Computed values

When the gas-phase insertion MoCp2Cl2 + SiH2 → Mo(SiH2Cl)Cp2Cl is calculated with ωB97X-D3(BJ), the Hirshfeld charge on Mo in the product is 0.38 e and the Hirshfeld charge on Si in the product is 0.13 e.